Calculated properties

magnesium germanium nitride (MgGeN₂) (I4̄2d), (110)-oriented surface, 6.6 Å slab
functional: hybrid DFT (HSE06)
EA: 3.05 eV

V₄Co₅Sb₅ (I4̄), neutral antimony-on-vanadium antisite, 28-site supercell, all Δμ = 0 relative to the elemental phases
functional: SevenNet-0 (machine-learned potential)
energy of formation: 0.68 eV

Pd₈GaGe₂(001) surface (Immm), 5.8 Å slab
functional: DFT (r2SCAN)
mean nearest-neighbour (NN) spacing: 2.524 Å
z_max − z_min of the slab's atomic positions: 4.104 Å
closest atom–atom distance: 2.484 Å

Ca6In2O (Fm-3m), N substituting for O, 1 in 4
functional: DFT (r2SCAN)
remark: doubtful
density of electronic states g(E) within roughly 0.4 eV on either side of the Fermi level: 0.679 states/eV per atom

NiAs-type aluminum monophosphide(101̄0) surface, 15.5 Å slab
functional: DFT-PBEsol
calculated band-gap energy: 0.00 eV
observed: bulk AlP (phase not stated): band gap 2.45 eV (approximate)

Mg2V2O7 (C2/m), (110) surface, 15.1 Å film
functional: DFT-PBEsol
EA: 4.80 eV

PtAg₂Cu₃(112̄0) surface (R3m), 5.4 Å slab
functional: DFT (r2SCAN)
specific surface energy: 1.46 J m-2

copper(I) tetracyanoborate (CuBC₄N₄) (P4̄3m), substitutional gallium on the carbon site, on 1 of 16 sublattice sites
functional: HSE12
remark: doubtful
calculated widest band gap in the vicinity of the Fermi level: 2.880 eV

VPt₈ (I4/mmm)
functional: MACE-MPA-0 (machine-learned potential)
bulk modulus B: 267 GPa

Pd₈Ni₃Pt (P1)
functional: EAM (force field)
G_VRH: 50.47 GPa
Young's modulus E in the Hill approximation: 138.0 GPa
highest zone-center phonon frequency of the computed cell: 231.5 cm^-1
ν_VRH: 0.368
aggregate compressional wave velocity V_P: 4.464 km s⁻¹
S-wave velocity of the polycrystalline material: 2.042 km s⁻¹

Ca₆ZnAl (C2/m), neutral vacancy on the calcium sublattice (12-fold site), simulation box of 32 atoms
functional: HISS
density of electronic states g(E) within roughly 0.4 eV on either side of the Fermi level: 0.624 states/eV per atom

SnZnSSe (P3m1), sheet, 2 layers
functional: TASK
remark: doubtful
EA: 3.26 eV